Computed values

| Crystal | Case | Method | Remark | Result |
|---|---|---|---|---|
| wurtzite gallium mononitride | Mn_i | hybrid DFT (HSE06) | a lower state may be missing; less sure for a partly filled d or f shell; the host's gap may be too narrow; this method missed its lab check | (+1/+2) level relative to the valence band maximum 2.61 eV; (+1/+2) level's depth below the conduction band minimum 0.61 eV |
| vacant O site in amorphous In–Zn oxide (In:Zn = 2:1) | mean over sites | DD-PBE0 | a learned potential made the glass; not checked against measurements | minimum single-hop barrier for vacancy migration, q = +2 0.64 eV |
| α-AlF3(01-12) with one extra AlF3 formula unit | ligand transfer F* + Si(CH3)4 → CH3* + SiF(CH3)3, which hands CH3 to the added Al atom (originally bonded to 5 F), 1.92 nm² cell | rev-vdW-DF2//r²SCAN+rVV10 | r2SCAN+rVV10 missed its lab check on barriers; a higher saddle may lie on the way; the barrier may be largely the molecule's release from another site; the product has a lower form | overall activation barrier including product desorption (maximum energy increase from any state to a subsequent one) 1.38 eV |
| a 4-atom Ti cluster on monolayer 1T-HfS2 | lowest form found, unreacted with the surface | DFT (PBEsol) | the same calculation in r2SCAN+rVV10 missed its lab check | binding energy per atom relative to isolated adatoms (positive = bound) -0.30 eV; adatom detachment energy (one atom, final state an isolated adatom) -1.04 eV; excess energy per atom relative to the bulk metal 0.79 eV; per-atom atomisation energy of the adsorbed cluster into gas-phase atoms, leaving the clean slab 5.03 eV; E_2 + E_2 − EN (adsorbed clusters, N the total number of atoms) -0.90 eV |
| adsorbed cyclo-CH2CH2CH2CH2CH2CH2CH2CH on the (111) surface of copper | - | rev-vdW-DF2 | - | minimum adsorbate–surface C–Cu distance 2.08 angstrom; longest intra-adsorbate C-C bond length 1.55 angstrom |
| gaseous AlMe(NMe2)2 | name: bis(dimethylamido)(methyl)aluminium | ωB97M-V//ωB97X-D3(BJ) | - | VIE 7.88 eV |
| CH3C(O)CHCCH2 adspecies on the Si-terminated (011) surface of IrSi (cell axes b < a < c) | - | optB88-vdW//rev-vdW-DF2 | the same calculation in rev-vdW-DF2 missed its lab check on binding energies | adsorption Gibbs free energy ΔG_ads(T, p) at T = 200 °C and p = 10 Pa, harmonic approximation -1.27 eV; adsorption Gibbs free energy ΔG_ads(T, p) at T = 300 °C and p = 10 Pa, harmonic approximation -0.94 eV; adsorption Gibbs free energy ΔG_ads(T, p) at T = 400 °C and p = 10 Pa, harmonic approximation -0.62 eV |
| amorphous SiO2 with 4.1 OH/nm² | reaction O-H* + HfCp(NMe2)3 → O-Hf(C5H5)(NMe2)2* + HNMe2 (HfCp(NMe2)3 = (cyclopentadienyl)tris(dimethylamido)hafnium) at a full inhibitor layer of bis(dimethylamino)dimethylsilane (bound by SiMe2(NMe2)2 + H* → SiC4H12N* + C2H7N; 2.1 per nm²), less one molecule per cell,, 1.45 nm² cell | optB88-vdW//r²SCAN+rVV10 | not checked against measurements; one patch of a glass that a learned potential made; the reference layer relaxed to a lower form; the slab has a lower form | transition-state energy referenced to the reactants at infinite separation -1.03 eV; energy barrier with respect to the adsorbed state 0.14 eV; ETS(inhibited) − ETS(uninhibited), each at its best site 0.87 eV; reaction energy to the adsorbed products, relative to the separated reactants -2.15 eV; net reaction energy with reactants and products at infinite separation -1.60 eV |
| amorphous Al2O3 with 7.2 OH/nm² | tricarbonyl(cycloheptatriene)molybdenum adsorbed on a full inhibitor layer of acetic acid (bound by AcOH + OH* → C2H3O2* + H2O; 5.4 per nm²), 1.11 nm² cell | r²SCAN+rVV10 | not checked against measurements; one patch of a glass that a learned potential made; the reference layer relaxed to a lower form; the slab has a lower form | molecular adsorption energy (negative if bound) -0.74 eV |
| pristine (101) face of TiO2 in the anatase structure | ordered monolayer of the phosphonic acid C8H19O3P (R-PO(OH)2 → RPO3H* + H*, R = octyl, H* on a surface anion), 3.45 molecules per nm², 2 per cell | r²SCAN+rVV10 on rev-vdW-DF2 geometries | this kind of calculation missed its lab check; such changes were mostly too negative | coating-induced vacuum level shift without band bending -1.36 eV |
| yttrium-doped Hf0.5Zr0.5O2, monoclinic P21/c polymorph, 6.25% cation-site substitution, 1.56% of O sites vacant as compensation | clamped to the polar phase's (001) plane at 0% biaxial strain, in its own lowest orientation, one quasi-random Hf15Zr15Y2O63 cell | DFT (r2SCAN) | not checked against measurements | shortest pseudocubic lattice parameter 5.067 angstrom; intermediate pseudo-cubic cell parameter 5.278 angstrom; largest pseudocubic lattice parameter 5.324 angstrom |
| Si etch reaction in which OH⁻(aq) accompanied by N(CH3)4⁺(aq) cleaves the Si-Si bond of the model cluster Si(SiH3)(OH)2-SiH3 | 3 further explicit waters, etchant at 1 mol/L, its parts already together, associative path | LC-ωPBE-D3(BJ)/SMD//B3LYP-D4 | this method missed its lab check | free energy of activation ΔG_act (25 °C, max. rise from reactants or any prior minimum) 56.8 kJ mol⁻¹; log10 of the reaction rate per bond in 1/s from the Eyring equation at 25 °C with the preassociated etchant complex at 1 M 2.8 |